Simulation summary

compound	system	theory	remark	result
clean tungsten (110) surface	reaction PhPO3H2 → C6H6O3P* + H* (by O-H scission; PhPO3H2 = phenylphosphonic acid), lateral cell area 1.13 nm², under 10 Pa of gas	transition-state theory on optB88-vdW//r2SCAN+rVV10	r2SCAN+rVV10 missed its lab check on sticking probabilities	log10 of the surface reaction rate constant relative to the adsorbed state, k in s⁻¹, T = 250 °C 12.7; log10 of the back-reaction rate constant in s⁻¹ at 250 °C -4.5; log10 of the reaction probability at 250 °C 0.0
clean ruthenium (0001) surface	reaction [C7H5O]* + HfCp(NMe2)3 → NMe2* + [C7H5O]Hf(C5H5)(NMe2)2* (HfCp(NMe2)3 = (cyclopentadienyl)tris(dimethylamido)hafnium) at a full inhibitor layer of benzaldehyde (bound by benzaldehyde → C7H5O* + ½ H2; 2.5 per nm²), lateral cell area 1.57 nm², under 10 Pa of gas	transition-state theory on optB88-vdW//r2SCAN+rVV10	not checked against measurements; a higher saddle may lie on the way; a surface atom is drawn up, over an unknown barrier; from a constrained structure, not a true saddle; with estimated vibrations	log10 of the surface reaction rate constant relative to the adsorbed state, k in s⁻¹, T = 250 °C -8.9
methylated amorphous SiO2 (a model of SiOCH), with 2.8 Si-CH3 and 1.4 OH per nm²	reaction O-H* + Hf(MeCp)2Me2 → O-Hf(MeCp)Me2* + MeCpH (Hf(MeCp)2Me2 = dimethylbis(methylcyclopentadienyl)hafnium), 1.45 nm² cell, gas at 10 Pa	transition-state theory on ωB97M-V//r2SCAN+rVV10	r2SCAN+rVV10 missed its lab check on sticking probabilities; one patch of a glass that a learned potential made; the slab may have a lower form; with estimated vibrations	log10 of the surface reaction rate constant relative to the adsorbed state, k in s⁻¹, T = 250 °C -1.9
(3 NH$_{2}$ + 1 NH$_{3}$) per 4 top Al atoms on AlN(0001)	reaction N-H* + HfCp(NMe2)3 → N-Hf(NMe2)3* + CpH (HfCp(NMe2)3 = (cyclopentadienyl)tris(dimethylamido)hafnium), lateral cell area 1.00 nm², under 10 Pa of gas	transition-state theory on optB88-vdW//r2SCAN+rVV10	r2SCAN+rVV10 missed its lab check on sticking probabilities; a lower path may exist; the polar slab has an unscreened field; with estimated vibrations	log10 of the surface reaction rate constant relative to the adsorbed state, k in s⁻¹, T = 250 °C -18.3
clean molybdenum (110) surface	reaction Hf(NMe2)4 → Hf(NMe2)3* + NMe2* (Hf(NMe2)4 = tetrakis(dimethylamido)hafnium) at a full inhibitor layer of butanal (bound by butanal → C4H7O* + ½ H2; 5.9 per nm²), lateral cell area 1.54 nm², under 10 Pa of gas	transition-state theory on optB88-vdW//r2SCAN+rVV10	not checked against measurements; from a constrained structure, not a true saddle; with estimated vibrations	log10 of the surface reaction rate constant relative to the adsorbed state, k in s⁻¹, T = 250 °C -46.5
amorphous Ta$_{2}$O$_{5}$ surface with an OH density of 4.7 nm⁻²	reaction [C2H3O2]* + MoCl5 → Cl* + [C2H3O2]MoCl4* at a full inhibitor layer of acetic acid (bound by AcOH + OH* → C2H3O2* + H2O; 3.9 per nm²), less one molecule per cell,, lateral cell area 1.27 nm², under 10 Pa of gas	transition-state theory on rev-vdW-DF2//r2SCAN+rVV10	not checked against measurements; a higher saddle may lie on the way; an unconfirmed saddle; one patch of a glass that a learned potential made; other bonds change too; the slab has a lower form; with estimated vibrations	log10 of the surface reaction rate constant relative to the adsorbed state, k in s⁻¹, T = 400 °C 9.1
amorphous HfO$_{2}$ surface with an OH density of 6.7 nm⁻²	reaction MoCl5 → MoCl4* + Cl* at a full inhibitor layer of aniline (bound by aniline + OH* → C6H6N* + H2O; 4.2 per nm²), lateral cell area 1.19 nm², under 10 Pa of gas	transition-state theory on optB88-vdW//r2SCAN+rVV10	not checked against measurements; an unconfirmed saddle; one patch of a glass that a learned potential made; the adsorbed precursor is ionized, so this holds only at about one per cell; with estimated vibrations	log10 of the surface reaction rate constant relative to the adsorbed state, k in s⁻¹, T = 400 °C -3.7
bare Cu(111)	reaction SiH3(NSi2H6) → SiH3* + NSi2H6*, 0.88 nm² cell, gas at 10 Pa	transition-state theory on rev-vdW-DF2//r2SCAN+rVV10	this method missed its lab check on sticking probabilities; with estimated vibrations	log10 of the surface reaction rate constant relative to the adsorbed state, k in s⁻¹, T = 250 °C 3.1